DFT results

With r2SCAN meta-GGA, we obtain for Ba3ScN3 [P6_3/m, #176] a density ρ of 4.78 g/cm3, an energy above the convex hull of competing phases of 298 meV atom⁻¹ and an E_coh of 4.28 eV atom⁻¹.